r²SCAN+rVV10 shifted to the HSE06 gap predicts that triclinic C15H16N5O3 (P-1) has a calculated onset above band gap of 0.02 eV, an onset of direct absorption at 10 per μm of 2.26 eV, a direct absorption at 589 nm of 0.00 per μm and an efficiency of an ideal solar cell 0.5 μm thick by direct absorption of 7.4 %. DFT-r2SCAN predicts that monoclinic BaAg2TiF8 (P2/m) has an elastic constant (C46) of -4.1 GPa. DFT-r2SCAN predicts that Nb2Co2Au (P4/mbm) has a wavelength (dip in reflectance) of 660 nm and a reflectance (dip in reflectance) of 53 %. DFT-r2SCAN gives ScMg5Pd6 (P2/m) an elastic constant (C46) of 1.2 GPa. DFT-r2SCAN predicts that orthorhombic ordered Ag7Sn0.5Ge0.5 (Amm2) has an energy of formation of 0.05 eV per atom. r²SCAN+U shifted to the HSE06 gap gives monoclinic lithium cerium tetraphosphate (C2/c) an onset of direct absorption at 1 per μm of 7.04 eV, a calculated onset above band gap of 2.20 eV, an onset of direct absorption at 10 per μm of 8.91 eV, a direct absorption at 589 nm of 0.00 per μm and an efficiency of an ideal solar cell 0.5 μm thick by direct absorption of 0.0 %. DFT-r2SCAN predicts that tetragonal Sr2ScO4 (I4/mmm) has a states at the Fermi level per eV per atom of its element (Sr 4d) of 0.064, a states at the Fermi level per eV per atom of its element (Sc 3d) of 0.020 and a states at the Fermi level per eV per atom of its element (O 2p) of 0.97. r²SCAN+rVV10 gives trigonal Cs3H2I (P-3m1) a distance to the next valence band of 0.36 eV.